titanium vanadium chromium nitride Ti4VCrN6 (space group C2/m)
functional: DFT (r2SCAN)
density of states within about 0.4 eV of the Fermi level: 0.435 states/eV per atom
spin polarisation near the Fermi level: 12.06 %
largest spin moment on one atom: 2.404 μB

strontium titanium ruthenium oxide Sr3TiRuO7 (space group I4mm), neutral V_Sr (site 1 of 3), 48-atom cell
functional: EV93
density of states within about 0.4 eV of the Fermi level: 0.337 states/eV per atom
spin polarisation near the Fermi level: -2.63 %
net spin moment of the cell: 5.105 μB
largest spin moment on one atom: 1.320 μB